Simulation summary

According to PET-MAD-S 1.6+D3(BJ) (machine-learned potential), KCdInCl6 (space group P312) (on the lattice of RbCdInCl6) has a K0 of 14 GPa. According to r2SCAN+rVV10, ordered CGe0.5Si0.5 (space group No. 160) (under 2 GPa pressure) has a relative volume change of -2.131 %. According to HSE06, H4MnO2Cl2 (space group C2/m) (+3% uniaxial strain along [001]) (remark: not the ground state) has a magnetic moment per atom of 0.56 μ_B/atom. According to SevenNet-0 (machine-learned potential), AgCuZnGeTe4 (space group I-4) (-1% biaxial strain in the (001) plane) has an average volume per atom of 29.6 Å³/atom. According to WC, ordered ZnSn2Se2.5Te0.5 (space group No. 156) (remark: doubtful: it includes the strain energy of another functional's geometry) has a ΔEf of -0.41 eV atom⁻¹. At the HISS level, VZr8 (space group No. 139) (remark: not the ground state; doubtful) shows a calculated bandgap energy of 0.00 eV. At the MACE-MPA-0 (machine-learned potential) level, PtNi3Mn (space group No. 107) (remark: not the ground state; without LO-TO splitting) shows an ω_max(Γ) of 221 cm⁻¹. According to r²SCAN, YbAu2 (space group Fd-3m) (remark: doubtful: two programs disagree under PBEsol) has a DOS near EF (about ±0.2 eV) of 0.543 states/eV per atom. According to PBEsol+DMFT, CoRu7W2 (space group No. 156) ([1-100]–[0001] shear strain: +6.75%) has a largest lasting magnetic moment of any d shell in the paramagnetic regime of 0.357 μB, a maximum equal-time d-shell moment of 1.579 μB and a quasi-particle mass in units of the bare band mass of 1.260. According to PBEsol, Sn2Te (space group C2/m) has an average volume per atom of 29.8 Å³/atom. At the rev-vdW-DF2 level, Ag4SF2 (space group No. 139) shows a calculated bandgap energy of 0.84 eV. At the r²SCAN level, CuTiB (space group No. 164) shows an average volume per atom of 11.6 Å³/atom. At the SCAN level, Sr2InAg4Ga3 (space group P-4m2) shows a DOS near EF (about ±0.2 eV) of 0.430 states/eV per atom. At the MACE-MPA-0 (machine-learned potential) level, Mn5Ga2Ge (space group I-4m2) (-2% biaxial strain in the (001) plane) (remark: not the ground state) shows an E(ε) − E(0) of 3.707 meV/atom and a direction-averaged in-plane stress σip (positive for tension) of -2.364 GPa. According to WC, PtSrO3 (space group No. 194) has a calculated bandgap energy of 1.64 eV. At the HSE06 level, Cu2ZnSiS4 (space group Pmn21) (+1.5% uniaxial strain along [001], other dimensions held) shows a calculated direct gap Eg,dir of 2.638 eV and a median photon energy of the optical transitions of 7.349 eV. In the lab, unstrained Cu2ZnSiS4 (wurtz-stannite, Pmn21) shows a smallest direct gap of 3.32 eV (300 K). At the r²SCAN level, HfSrTeO6 (space group No. 149) (remark: doubtful: two programs disagree under PBEsol) shows an average Hf-site bond length (6 nearest neighbors) of 2.079 Å. According to PBEsol, Ni8Co (space group No. 139) has a DOS near EF (about ±0.2 eV) of 1.363 states/eV per atom, a spin polarization around the Fermi energy of -75.92 % and a maximum site-projected spin moment of 1.806 μB. At the r²SCAN level, In2Si5 (space group R-3m) shows an average volume per atom of 19.4 Å³/atom. According to AM05, Pt3Ni2CuAl6 (space group Cmmm) (-1.5% biaxial strain in the (001) plane) has a DOS near EF (about ±0.4 eV) of 0.363 states/eV per atom. According to r²SCAN, Pd2PtAl5 (space group No. 139) has a DOS near EF (about ±0.2 eV) of 0.203 states/eV per atom, a shear modulus (VRH average) of 66.57 GPa, a VRH Young's modulus of 174.6 GPa, a single-crystal elastic constant C11 of 238.8 GPa, a single-crystal elastic constant C12 of 115.0 GPa and a single-crystal elastic constant C13 of 123.5 GPa. According to r²SCAN, PdAl6 (space group P4/mmm) has a DOS near EF (about ±0.2 eV) of 0.396 states/eV per atom. According to r²SCAN, In2ScKBr6 (space group No. 146) (R3 configuration, 80% heteroatomic pairs) has an average volume per atom of 35.7 Å³/atom. At the HSE06 level, AgLa2LiO2Te2 (space group No. 115) shows an average volume per atom of 21.9 Å³/atom.